crystal & space group & system & method & energy of filled surface states above the top of the valence band [eV] & tensile surface stress τ averaged over in-plane directions [N/m] \\
\hline
LaSc(PO$_{4}$)$_{2}$(10$\bar{1}$2) & P$\bar{3}$m1, trigonal & outermost layer O, subsurface PO$_{3}$ & r2SCAN & 0.59 & 1.1 \\
CsLa(SO$_{4}$)$_{2}$(10$\bar{1}$) & P2$_{1}$/c, monoclinic & outermost layer a half-occupied layer of O, subsurface a half-occupied layer of O, a half-occupied layer of O, S, a half-occupied layer of O, CsLaO, S, O, O, O, O, O, O, S, CsLaO and 2 O & r2SCAN & 0.58 & 0.4 \\